Computed values

low-density non-crystalline InGaZnO4 (mass density 4.75 g/cm³), O atom (bonded to 2 In, 1 Ga and 1 Zn; 3.48 Å from the defect) at an O vacancy (charge 0; the missing O was bonded to 3 In; nearest metals In at 1.9 Å, In at 2.0 Å, In at 3.0 Å, Zn at 3.3 Å and In at 3.6 Å)
functional: LAK on r²SCAN geometries
remark: such values missed their lab check; a learned potential made the glass
¹⁷O QCC (C_Q): -3.40 MHz